DFT-r2SCAN gives GaAlN2 [P3m1] a structural energy difference relative to the Pmn21 form of 2.56 meV/atom.